Calculated properties

Zr2TiN3 (I4/mmm), neutral Ti vacancy, 30-atom cell by r2SCAN meta-GGA -> density of states within about 0.4 eV of the Fermi level 0.266 states/eV per atom
orthorhombic SnSe (Pnma) by PET-OMat-S (machine-learned potential) (remark: doubtful: it includes the strain energy of another functional's geometry) -> formation energy -0.44 eV per atom [measured: formation enthalpy -91 kJ/mol, or -0.472 eV/atom]